| Compound | System | Method | Remark | Result |
|---|---|---|---|---|
| polar orthorhombic (Pca21) ZrO2 with Ca on 3.12% of the cation sites and compensating vacancies on 1.56% of the O sites | (001) film at +1% biaxial strain, one quasi-random Zr31CaO63 cell | r²SCAN+rVV10 | not checked against measurements | computed bandgap (counting any defect levels) 3.86 eV |
| m-HfO2 | hafnium-site boron (B_{Hf}), charge +1, spin 1, about C1 symmetry, nucleus: Hf with 7 O at 2.02 to 2.34 Å, 4.03 Å from the atom with the most spin | PBEsol on HSE06 geometries | a lower, rearranged state exists | Voronoi spin population of the atom -0.010 electrons |
| the reaction BHCl* → BCl* + H* on Rh(111) | - | optB88-vdW//rev-vdW-DF2 | not checked against measurements | energy change of the surface reaction, each species adsorbed on its own -0.84 eV |
| H-decorated O vacancy near the interface of amorphous SiO2 on amorphous InGaZnO4 | 1.6 Å into the amorphous SiO2 from interface 1 | HSE06 | one site in one model; the passivant doesn't stay bonded at the defect | total spin moment in charge state +1 0.00 μB; nearest-neighbor distance of the H atom, to O, charge state +1 0.968 Å; Q(H) from IAO analysis, charge state +1 0.43 e |